Calculated properties

Task: estimate the DFT (r2SCAN) result for the (11-28) AlGaY surface (space group P6_3/mmc).
Answer: γ_surf 1.31 J m⁻²

Q: What does DFT (r2SCAN) give for Ti3Ga3Na4O12Cl (space group P-43n)?
A: The net magnetic moment μ is 0.00 μ_B/atom.

Task: estimate the Boltzmann equation in r2SCAN+rVV10, with Hg's mass set to 112.4 result for ordered Hg0.5Cd0.5S (space group P-4m2) (temperature: 300, mass of: Hg, mass: 112.4).
Answer: r2SCAN Boltzmann-transport lattice thermal conductivity κ_lat at room temperature, averaged over x, y and z, with the mass of one element artificially changed 1.17 W/m·K, phonon thermal conductivity κph in the highest-κ direction at room temperature, from the Boltzmann equation with r2SCAN and a modified mass for one element 1.25 W/m·K, minimum over directions of the lattice thermal conductivity κl at room temperature from r2SCAN Boltzmann transport with mass substitution on one element 1.00 W/m·K, ratio of maximum to minimum directional lattice thermal conductivity at room temperature from the Boltzmann transport equation with r2SCAN and an altered atomic mass for one element 1.25, orientationally averaged lattice thermal conductivity κl at room temperature with monoisotopic elements and mass substitution on one species (Peierls–Boltzmann equation, r2SCAN) 1.17 W/m·K and r²SCAN BTE mode-averaged phonon linewidth normalized by frequency at room temperature with mass substitution on one element 5.87 %

Q: What does DFT (r2SCAN) give for a (106) slab of ZrSi2 (zirconium disilicide) (space group P4_2/nmc)?
A: The γ_surf is 1.58 J m⁻².

Q: What does r2SCAN+DMFT at 600 K give for VRuO4 (space group I4_1md) (double counting: following, bands: r2scan, kelvin: 600)?
A: The relative change in ρ at one-tenth of the assumed scattering rate is 31 % and the κel (DMFT, PM phase, T = 600 K) is 2.3 W/m·K.

Task: estimate the hybrid DFT (HSE06) result for ReTaSi4 (space group F222).
Answer: density ρ 9.85 g cm⁻³ and signed distance to the hull of all other phases (positive above) 156 meV per atom

Task: estimate the r2SCAN+rVV10 result for HgGa2Si6Se2 (space group R-3m).
Answer: density ρ 4.36 g cm⁻³, signed distance to the hull of all other phases (positive above) 28 meV per atom and cohesive energy per atom 3.95 eV atom⁻¹

Q: What does DFT (r2SCAN) give for ordered LiTaTe0.5Se1.5 (space group P3m1)?
A: The incompressibility is 69 GPa.

Q: What does DFT (r2SCAN) give for BiNi2HfCaSb (space group P-4m2) (temperature: 300)?
A: The κL along c at room temperature (r2SCAN-BTE) is 6.08 W/m·K.

Task: estimate the DFT (r2SCAN) result for HgGa2S2 (space group P-6m2).
Answer: E_f -0.59 eV atom⁻¹

Q: What does HSE06 with spin-orbit coupling where it matters, at 300 K give for LuCuZn2Te4 (space group R3m)?
A: The m*_DOS,e (HSE06) is 0.81 m₀.

Task: estimate the DFT (r2SCAN) result for rock-salt americium monoxide.
Answer: G-modulus 60 GPa and elastic modulus 154 GPa